Computed values

r2SCAN+rVV10 gives C13H11BrO2 [P21] a ∂E_g/∂p of -56.0 meV/GPa, a calculated volume deformation potential of the band gap a_V of 0.70 eV, a calculated logarithmic volume derivative of the minimum direct bandgap of 0.74 eV and a K of 12.5 GPa.